Calculated properties

Crystal & Space group & System & Theory & Remark & Result \\
\hline
Ru$_{2}$Al$_{3}$ & I4/mmm & point defect $\mathrm{Sb_{Ru}}$, 1/10 substitution & r2SCAN meta-GGA & doubtful: the average over energy may be far from the value at the Fermi level itself, and can even change the other way & density of states within about 0.4 eV of the Fermi energy 0.276 states/eV per atom \\
YRuGa & P-6m2 & - & rev-vdW-DF2 & - & density of states within about 0.4 eV of the Fermi energy 0.685 states/eV per atom \\
CsCl-type iron monoaluminide & - & point defect $\mathrm{Cd_{Al}}$, 1/16 substitution & DFT (PBEsol) & - & density of states within about 0.4 eV of the Fermi energy 1.154 states/eV per atom; electron spin polarization in an energy window around E$_{F}$ -59.57 %; cell spin magnetic moment 11.57 μB; largest local spin magnetic moment μ$_{spin}$ 0.870 μB \\
Sn2Ge3C & Cm & - & r2SCAN meta-GGA & - & density of states within about 0.4 eV of the Fermi energy 0.138 states/eV per atom \\
FeRh$_{4}$AuGa$_{2}$ & P4/mmm & neutral point defect $\mathrm{Fe_{Ga}}$ (next to 4 Fe and 8 Rh), 32 atoms/cell & r2SCAN meta-GGA & doubtful: it relaxed to a cell whose proportions differ from the given one's by over 8% & density of states within about 0.4 eV of the Fermi energy 0.477 states/eV per atom; electron spin polarization in an energy window around E$_{F}$ -31.71 %; cell spin magnetic moment 24.96 μB; largest local spin magnetic moment μ$_{spin}$ 3.454 μB \\
Mg$_{2}$Ni$_{3}$B & R-3m & neutral point defect $\mathrm{Mg_{Ni}}$, 24 atoms/cell & r2SCAN meta-GGA & - & density of states within about 0.4 eV of the Fermi energy 0.419 states/eV per atom \\
Hf$_{3}$Ti$_{3}$C$_{2}$N$_{4}$ & P3m1 & point defect $\mathrm{Mo_{Hf}}$ (site 2 of 3), 1/12 substitution & HSE12s & - & density of states within about 0.4 eV of the Fermi energy 0.238 states/eV per atom \\
Ba$_{5}$Ga$_{2}$Sb & Fmmm & neutral point defect $\mathrm{V_{Ga}}$ (site 2 of 2), 32 atoms/cell & HSE06 hybrid DFT & - & density of states within about 0.4 eV of the Fermi energy 0.700 states/eV per atom \\